DFT results

When Ca2ScPaS6 (space group P21/c, no. 14) is calculated with r²SCAN, the Sc–S nearest-neighbor distance is 2.56 Å, the Pa–S nearest-neighbor distance is 2.62 Å and the Ca–S nearest-neighbor distance is 2.84 Å. When YRhPtIn (space group F-43m) is calculated with r²SCAN, the Pt–In nearest-neighbor distance is 2.89 Å, the Rh–In nearest-neighbor distance is 2.89 Å and the Y–Rh nearest-neighbor distance is 2.89 Å. When LuPd2Si2 (space group I4/mmm, no. 139) is calculated with r²SCAN, the minimum Si–Si interatomic distance is 2.29 Å, the Pd–Si nearest-neighbor distance is 2.44 Å and the Lu–Si nearest-neighbor distance is 3.10 Å. We ran r²SCAN on Ba3NpZr2O9 (space group P-3m1, no. 164) and found that its Zr–O nearest-neighbor distance is 2.09 Å, its Np–O nearest-neighbor distance is 2.22 Å and its Ba–O nearest-neighbor distance is 2.99 Å. When Ni2Pd (space group Pnma, no. 62) is calculated with r²SCAN, the minimum Ni–Ni interatomic distance is 2.44 Å and the Ni–Pd nearest-neighbor distance is 2.53 Å. When La2CoAgGa (space group P21/m, no. 11) is calculated with r²SCAN, the minimum Co–Co interatomic distance is 2.43 Å, the Co–Ga nearest-neighbor distance is 2.43 Å, the La–Co nearest-neighbor distance is 2.59 Å and the Ag–Ga nearest-neighbor distance is 2.74 Å. We ran r²SCAN on Mg5Ag4In (space group P4/mmm, no. 123) and found that its Mg–Ag nearest-neighbor distance is 2.86 Å and its Mg–In nearest-neighbor distance is 3.12 Å. When YSc3 (space group Pmm2, no. 25) is calculated with r²SCAN, the minimum Sc–Sc interatomic distance is 3.31 Å and the Y–Sc nearest-neighbor distance is 3.37 Å.